Calculated properties

At the HSE06@PBE level, O2SnZn (space group P4mm) shows a calculated lowest direct band-gap energy E_dir of 2.635 eV.

According to HSE06+D3(BJ), MgGeCS (space group Pmm2) has a calculated lowest direct band-gap energy E_dir of 1.514 eV.

According to r2SCAN+rVV10, an atomically thin sheet of lithium aluminum bromide (constrained to the LiAlCl4 lattice) has a calculated lowest direct band-gap energy E_dir of 3.791 eV.

According to HSE06@PBE, Bi2OTe2 (space group P4/nmm) has a calculated lowest direct band-gap energy E_dir of 1.211 eV.

At the PBE0@PBE level, BiGaO4 (space group P3121) shows a calculated lowest direct band-gap energy E_dir of 3.122 eV.

At the PBE0@PBE level, CaGaO6SrTa (space group I-4) shows a calculated lowest direct band-gap energy E_dir of 6.830 eV.

At the r²SCAN level, Ge2Si (space group P3m1) ((0001) in-plane biaxial strain of +1.5%) shows a calculated lowest direct band-gap energy E_dir of 0.648 eV.

At the HSE06 level, InN6Sc4Y (space group Cm) ((100) plane strained biaxially by +2%, remaining dimensions unchanged) shows a calculated lowest direct band-gap energy E_dir of 1.684 eV.